RPBE run on boron impurity at the (10-13)[1-210] symmetric tilt boundary in hexagonal close-packed ruthenium, one solute atom per 0.67 nm² (remark: the same calculation in r2SCAN missed its lab check) finished: solute trapping energy at the most stable trap site relative to an interstitial site in bulk Ru, negative if trapped = -1.81 eV